crystal & symmetry & system & measured & functional & remark & result \\
\hline
TiNbO$_{4}$ & Cmmm, No. 65 & -2.25% uniaxial strain along [100], other dimensions held & - & PET-MAD-S 1.6 (machine-learned potential) & - & elastic strain energy 8.930 meV/atom; applied uniaxial stress (σ > 0 for tension) -11.77 GPa \\
AuCd & Pnma, No. 62 & - & AuCd (phase not stated): formation enthalpy -9.28 kcal/mol, or -0.201 eV/atom (298.15 K) & PBEsol & - & ΔE$_{f}$ -0.18 eV/atom \\
SrHfSb$_{2}$Se$_{2}$ & P4mm, No. 99 & on the lattice of SrHfSb2Te2 & - & PET-OMat-S (machine-learned potential) & without LO-TO splitting & highest-frequency Γ mode without LO–TO splitting 159 cm⁻¹ \\
Ti$_{3}$Co$_{3}$Ge$_{2}$Si & P-6, No. 174 & -1% biaxial strain in the (0001) plane & - & revPBE & - & N(E) within ~0.2 eV of E$_{F}$ 0.722 states/eV per atom \\
SrMgS2 & P4/mmm & - & - & AM05 & - & B$_{0}$ 59 GPa \\
NbCoCu & Imma & -1.6% biaxial strain in the (001) plane & - & PBEsol & - & length of lattice vector a 4.603 Å; unit-cell edge length b 4.765 Å; c-axis lattice parameter 6.870 Å; density ρ 9.493 g cm⁻³; mean NN distance 2.471 Å; smallest first-neighbour distance of copper 2.302 Å \\
HfW$_{2}$NbO$_{8}$ & P2/m, No. 10 & - & - & PBE & - & N(E) within ~0.4 eV of E$_{F}$ 0.448 states/eV per atom \\
PbCdSSe & P3m1, No. 156 & - & - & PET-OMat-S (machine-learned potential) & - & softest optical mode frequency at q = 0 (negative if unstable) 24.68 cm⁻¹ \\